Task: estimate the B2GP-PLYP-D3(BJ)//ωB97X-D3(BJ) result for the process SbFBr(g) + e⁻ → SbF(g) + Br⁺(g) + 2e⁻ (remark: not checked against measurements).
Answer: reaction threshold energy from thermochemistry at 0 K 14.44 eV

Q: What does r2SCAN-D4//ωB97X-D3(BJ) give for the gas-phase dissociative electron attachment e⁻ + Si(OH)2(OEt)2 → Si(OH)(OEt)2⁻ + OH (remark: not checked against measurements)?
A: The reaction threshold energy from thermochemistry at 0 K is 4.40 eV.

Q: What does r2SCAN meta-GGA give for Ru at an interstitial site in monoclinic hafnia (net spin moment: 1 μB for charge -1, 0 μB for charge -2) (remark: one charge is never the lowest (negative U); the host also self-traps holes; such values missed their lab check)?
A: The 0 K emission peak width (FWHM) for capture of a VBM hole by the -2 charge state is 0.48 eV.

Task: estimate the B2GP-PLYP-D3(BJ)//ωB97X-D3(BJ) result for the gas-phase dissociative electron attachment e⁻ + SiMe2Ph → SiMe2⁻ + Ph (remark: not checked against measurements).
Answer: reaction threshold energy from thermochemistry at 0 K 2.87 eV

Q: What does DFT (PBEsol) give for tetragonal (P42/nmc) ZrO2 with Sc on 6.25% of the cation sites and compensating vacancies on 1.56% of the O sites (clamped to the polar phase's (111) plane at -3% biaxial strain, in its own lowest orientation, one quasi-random Zr30Sc2O63 cell) (remark: the same calculation in r2SCAN+rVV10 missed its lab check; the tetragonal cell is distorted, and is tetragonal only on average)?
A: The mean static k value at fixed strain is 28.3, the clamped out-of-plane static dielectric constant, with the fourfold axis tilted about 55° from the normal is 30.0, the smallest principal component of the clamped static dielectric tensor is 18.7, the middle principal static relative permittivity at fixed strain is 29.4 and the largest principal low-frequency dielectric constant, clamped (fixed strain) is 36.9.

Q: What does r2SCAN+rVV10 give for gadolinium-doped Hf₀.₅Zr₀.₅O₂ in the polar Pca2_1 phase, Gd on 18.8% of cation sites with compensating V_O on 4.69% of O sites (cell and ions relaxed to zero stress, single Hf₁₃Zr₁₃Gd₆O₆₁ SQS cell) (remark: the polar phase is strongly distorted; a more distorted form of the stress-free polar phase is lower)?
A: The mean static k value at fixed strain is 26.0, the ε11^S (static, a = long axis) is 21.3, the εb at fixed strain (static) is 24.5 and the polar-axis (c) static dielectric constant, strain-clamped is 32.2.

Task: estimate the HSE06 on r2SCAN geometries result for a Zn atom (with a share of the trapped electrons; neighbours O at 1.94, 2.14 and 2.19 Å; nearest metal In at 2.58 Å; 3.68 Å from the defect) at interstitial H (charge -1; as a hydroxyl; nearest metals Ga at 2.5 Å, Ga at 2.5 Å, Zn at 2.6 Å, Zn at 3.0 Å and In at 3.3 Å) in amorphous InGaZnO4 (remark: such values missed their lab check; a learned potential made the glass; it may ionize in a larger cell; metals trap two of the electrons, and in HSE06 such forms are almost never as stable as charge +1; includes a lasting rearrangement of the glass).
Answer: ⁶⁷Zn quadrupolar coupling constant C_Q -23.5 MHz and asymmetry parameter of the nuclear quadrupole interaction 0.80

Q: What does rev-vdW-DF2 on r2SCAN+rVV10 geometries give for the reaction Ti-O + H2O → Ti-OH + H-O of one molecule with one Ti-O bond in amorphous-phase TiO₂ (one bond selected for low E_product, r = 1.82 Å, θ(Ti–O–Ti) = 146°, nearest neighbors of attacked Ti: 5 O, of leaving O: 2 Ti) (remark: the same calculation in r2SCAN+rVV10 missed its lab check on reaction energies; a learned potential made the glass; other bonds change too; the search is unsure in glasses with a metal; the attacked bond doesn't fully break)?
A: The ΔrE relative to the infinitely separated molecule and glass, negative if exoergic is -0.65 eV.

Task: estimate the r2SCAN+rVV10//rev-vdW-DF2 result for Sc(MeCp)2 adsorbed on Sc/Si-terminated ScSi(010) (axes c < a < b) (remark: the same calculation in rev-vdW-DF2 missed its lab check).
Answer: formation energy (reference species: Sc(s), CH₄(g), H₂(g)) 9.91 eV

Task: estimate the r2SCAN+rVV10 result for bismuth cluster (n = 4) on a graphene support (putative global minimum, unreacted with the surface) (remark: this method missed its lab check).
Answer: island binding energy per atom with respect to well-separated adatoms (> 0 if bound) 1.91 eV, adatom detachment energy (one atom, final state an isolated adatom) 3.29 eV, per-atom atomization energy of the supported cluster, to free atoms and the bare surface 2.09 eV and dissociation energy into adsorbed 2-atom and 2-atom clusters 3.18 eV

Task: estimate the transition-state theory on PBEsol with r2SCAN+rVV10's prefactor result for a single Cu adatom on W(110) (remark: the same calculation in r2SCAN+rVV10 missed its lab check on barriers).
Answer: site-to-site jump frequency per path along the easiest direction at 25 °C 2.3e+06 s⁻¹, site-to-site jump frequency per path along the easiest direction at 100 °C 3e+07 s⁻¹, site-to-site jump frequency per path along the easiest direction at 250 °C 5.5e+08 s⁻¹ and site-to-site jump frequency per path along the easiest direction at 400 °C 2.8e+09 s⁻¹

Task: estimate the PBEsol ΔSCF on r2SCAN+rVV10 geometries result for a surface O atom (bonded to Al, and to Si of the adsorbate; level with the adsorbate-free surface's top heavy atom) beside intact adsorbed SiF4 on amorphous Al2O3 with 7.2 F per nm² (coverage 0.90 per nm²) (remark: its lab check passed, but had no case like this; one small patch, and a learned potential made the glass; the surface is metastable, as it has a lower form; at best metastable, as a reacted form is lower; a bond of the surface opens).
Answer: O 1s core-electron binding energy (CEBE) from the adsorbate-free substrate's vacuum level on a scale anchored to one measured line 538.46 eV and O 1s binding energy shift relative to the substrate peak 0.72 eV